With DFT-PBEsol, we obtain for Pb4S3 (space group R-3m) an energy of formation of -0.36 eV/atom.
With r2SCAN+rVV10, we obtain for ZrAlNi6 (space group P4/mmm) an energy of formation of -0.40 eV/atom.
With PET-OMat-S (machine-learned potential), we obtain for Mn3Cu2Mg3 (space group Immm) an energy of formation of 0.17 eV/atom.
Calculations on Pd3Ni4 (space group Immm) with MACE-MPA-0 (machine-learned potential) yield an energy of formation of 0.04 eV/atom.
With DFT-HSE06, we obtain for TaCoAl5 (space group P4/mmm) (remark: doubtful: it includes the strain energy of another functional's geometry) an energy of formation of -0.28 eV/atom.
Calculations on CaTiNb2O8 (space group I-4m2) with MACE-MPA-0 (machine-learned potential) yield an energy of formation of -2.73 eV/atom.
Calculations on ZrAg3S4 (space group P-43m) with DFT-r2SCAN yield an energy of formation of -0.60 eV/atom.
Calculations on FeAlO4 (space group P21/c) with DFT-r2SCAN (remark: not the ground state) yield an energy of formation of -2.04 eV/atom.